{"formula": "monoclinic Cr7Se8", "sg": "C2/m, #12", "case": "neutral O_{i} defect, calculated in a cell of 30 atoms", "xc": "mBEEF", "density of states N(E) averaged over approximately EF ± 0.4 eV [states/eV per atom]": 0.445, "electron spin polarization in an energy window around EF [%]": 3.79, "total spin moment per cell [μB]": 7.063, "maximum site-projected spin moment [μB]": 3.716}
{"formula": "La9In3C2", "sg": "P-3m1", "case": "neutral C vacancy, 28-atom cell", "xc": "PBEsol", "density of states N(E) averaged over approximately EF ± 0.4 eV [states/eV per atom]": 0.955}